Calculations on InGaAsBi [R3m] with GGA-PBEsol yield a formation energy from the elements of 0.00 eV atom⁻¹.
Calculations on Pb3Si3N8 [C2] with SCAN (remark: doubtful: it includes the strain energy of another functional's geometry) yield a formation energy from the elements of 0.03 eV atom⁻¹.
Calculations on Na3BSe3 [C2/c] with r²SCAN yield a formation energy from the elements of -0.97 eV atom⁻¹.
Calculations on Cd2Mg8S8TeSe [Pm] with GGA-PBEsol yield a formation energy from the elements of -1.15 eV atom⁻¹.
With SevenNet-0+D3(BJ) (machine-learned potential), we obtain for a sheet of Hf2ZrS6 [P-31m] (1 layer) a formation energy from the elements of -1.56 eV atom⁻¹.
With GGA-PBE, we obtain for Mn3CuAu2Sn2 [Amm2] a formation energy from the elements of 0.13 eV atom⁻¹.
With MACE-MPA-0 (machine-learned potential), we obtain for MgZnSn2O6 [R3] a formation energy from the elements of -1.95 eV atom⁻¹.
With r²SCAN, we obtain for TaV3Zr4C4N4 [P3m1] (remark: doubtful: it includes the strain energy of another functional's geometry) a formation energy from the elements of -0.74 eV atom⁻¹.
With PBE+D3(BJ), we obtain for CuZnAsBr [R3m] a formation energy from the elements of -0.16 eV atom⁻¹.
Measurements on ZrTiO4 (Pbcn) find a formation enthalpy of -2024.1 kJ/mol (298 K). With SevenNet-0 (machine-learned potential), we obtain for ordered Zr0.5Ti0.5O2 [P21/m] a formation energy from the elements of -3.16 eV atom⁻¹.
With rev-vdW-DF2, we obtain for TaMoO4 [Pm] a formation energy from the elements of -2.28 eV atom⁻¹.
Calculations on ThReB4 [Cmmm] with SCAN (remark: doubtful: it includes the strain energy of another functional's geometry) yield a formation energy from the elements of -0.55 eV atom⁻¹.
Calculations on ordered InSe0.75S0.25 [P3m1] with PET-OMat-S+D3(BJ) (machine-learned potential) yield a formation energy from the elements of -0.51 eV atom⁻¹.
Calculations on YGa2AlN4 [Pm] with PET-MAD-S 1.6+D3(BJ) (machine-learned potential) yield a formation energy from the elements of -1.08 eV atom⁻¹.
Calculations on a 2D sheet of SnSb2Te4 [R-3m] (1 layer) with LAK (remark: doubtful: it includes the strain energy of another functional's geometry) yield a formation energy from the elements of -0.05 eV atom⁻¹.
Calculations on GaAlSbAs [R3m] with WC (remark: doubtful: it includes the strain energy of another functional's geometry) yield a formation energy from the elements of -0.24 eV atom⁻¹.
Calculations on BiTaSe4 [Cm] with PET-MAD-S 1.6 (machine-learned potential) (remark: doubtful: it includes the strain energy of another functional's geometry) yield a formation energy from the elements of -0.48 eV atom⁻¹.
Calculations on Hf2WTi2C5 [R3m] with revPBE yield a formation energy from the elements of -0.75 eV atom⁻¹.
When WTe2 (Pmn21) is measured, the formation enthalpy is -38 kJ/mol (single crystal, 298.15 K, fluorine combustion calorimetry). Calculations on orthorhombic WTe2 with PBE+D3(BJ) yield a formation energy from the elements of -0.08 eV atom⁻¹.
With LDA, we obtain for Sn2SSe [Pmc21] (remark: doubtful: it includes the strain energy of another functional's geometry) a formation energy from the elements of -0.47 eV atom⁻¹.
With MACE-MPA-0 (machine-learned potential), we obtain for HfMoC [P3m1] a formation energy from the elements of -0.45 eV atom⁻¹.
Measurements on TiO2 (rutile, P42/mnm) find a formation enthalpy of -226 kcal/mol (298 K). With GGA-PBE, we obtain for columbite TiO2 (remark: doubtful: it includes the strain energy of another functional's geometry) a formation energy from the elements of -3.02 eV atom⁻¹.
Calculations on Na4MgTe2Cl2 [I4/mmm] with LDA (remark: doubtful: it includes the strain energy of another functional's geometry) yield a formation energy from the elements of -1.23 eV atom⁻¹.
Calculations on NiAs-type SnCu [P63/mmc] with PBE+D3(BJ) (remark: doubtful: it includes the strain energy of another functional's geometry) yield a formation energy from the elements of -0.03 eV atom⁻¹.